First-principles data

| crystal | symmetry | system | functional | remark | result | expt. |
|---|---|---|---|---|---|---|
| TiZrO4 | Pmmn | - | LDA | doubtful | harmonic average of the effective mass of holes over crystal directions 1.032 m_0 | - |
| AlB5P6 | Cm | - | AM05 | - | harmonic average of the effective mass of holes over crystal directions 0.299 m_0 | - |
| matlockite-type BaFCl | P4/nmm | - | r²SCAN | doubtful | harmonic average of the effective mass of holes over crystal directions 1.605 m_0 | - |
| TaLuLa2O7 | Cmmm | - | GGA-PBEsol | doubtful | harmonic average of the effective mass of holes over crystal directions 1.426 m_0 | - |
| Ti2HfBa3O9 | Pmm2 | +1.2% (100) biaxial strain | GGA-PBE | doubtful | harmonic average of the effective mass of holes over crystal directions 1.355 m_0 | - |
| β-Li3PO4 | Pmn21 | +0.8% uniaxial strain along [001] | GGA-PBE | - | harmonic average of the effective mass of holes over crystal directions 3.345 m_0; strain energy per atom 0.151 meV per atom; uniaxial stress (+ tensile, − compressive) 0.969 GPa | - |
| Mg5S4Se | I4/mmm | - | GGA-PBE | - | harmonic average of the effective mass of holes over crystal directions 0.477 m_0 | - |
| Zn2MgO3 | P3m1 | - | GGA-PBEsol | - | harmonic average of the effective mass of holes over crystal directions 0.704 m_0 | - |
| HfSi5N8 | Pm | - | GGA-PBE | - | harmonic average of the effective mass of holes over crystal directions 1.199 m_0 | - |
| MgCdSSe | P3m1 | - | GGA-PBEsol | - | harmonic average of the effective mass of holes over crystal directions 0.361 m_0; Voigt–Reuss–Hill shear modulus 15.85 GPa; E_VRH 43.28 GPa; stiffness matrix element C11 77.24 GPa; stiffness matrix element C12 46.13 GPa | - |
| Y2Ba3O6 | I4/mmm | - | LDA | - | harmonic average of the effective mass of holes over crystal directions 1.414 m_0 | - |
| SrSe | Fm-3m | under +3.6% shear between [001] and [110] | GGA-PBEsol | - | harmonic average of the effective mass of holes over crystal directions 0.416 m_0 | - |
| t-ZrO2 | - | - | GGA-PBE | doubtful | harmonic average of the effective mass of holes over crystal directions 1.579 m_0 | - |
| SnTi2O6 | C2 | - | r²SCAN | doubtful | harmonic average of the effective mass of holes over crystal directions 4.784 m_0 | - |
| cubic TiO2 | Fm-3m | - | GGA-PBEsol | - | harmonic average of the effective mass of holes over crystal directions 0.570 m_0 | TiO2 (anatase, I41/amd): hole mass = 0.8 m_e (298 K) |
| In6Se5S | - | sheet, -1% uniaxial strain along a shortest lattice vector | r²SCAN+D3(BJ) | doubtful | harmonic average of the effective mass of holes over crystal directions 4.988 m_0 | - |
| MgSiP2 | Pna21 | - | r²SCAN+D4 | - | harmonic average of the effective mass of holes over crystal directions 0.475 m_0 | - |
| cubic Mg2Ge | - | at 1.5 gigapascals | r²SCAN+rVV10 | - | harmonic average of the effective mass of holes over crystal directions 0.209 m_0 | Mg2Ge (Fm-3m) at ambient pressure: hole mass = 0.31 m_e |
| Ge2ZrTiO6 | Pmm2 | - | GGA-PBE | - | harmonic average of the effective mass of holes over crystal directions 0.821 m_0 | - |
| NbBiCa2O6 | I4/m | - | r²SCAN | - | harmonic average of the effective mass of holes over crystal directions 0.448 m_0 | - |
| In3GaSe3S | P3m1 | - | PBE+D3(BJ) | - | harmonic average of the effective mass of holes over crystal directions 0.167 m_0; Voigt–Reuss–Hill shear modulus 15.94 GPa; E_VRH 40.47 GPa; stiffness matrix element C11 71.87 GPa; stiffness matrix element C12 22.73 GPa | - |
| Al5YN6 | P3m1 | biaxially strained by +4.5% in the (11-20) plane, cell otherwise fixed | GGA-PBE | - | harmonic average of the effective mass of holes over crystal directions 1.091 m_0; strain energy per atom 55.25 meV per atom; average of the two in-plane principal stresses (tension taken as positive) 15.43 GPa | - |
| K3Rb2Cl5 | C2/m | +2.4% (010) biaxial strain | GGA-PBEsol | - | harmonic average of the effective mass of holes over crystal directions 1.390 m_0; strain energy per atom 2.323 meV per atom; average of the two in-plane principal stresses (tension taken as positive) 0.775 GPa | - |
| HgMgAg2As2S6 | P1 | uniaxially strained by -1.5% along [100] | r²SCAN | doubtful | harmonic average of the effective mass of holes over crystal directions 1.097 m_0 | - |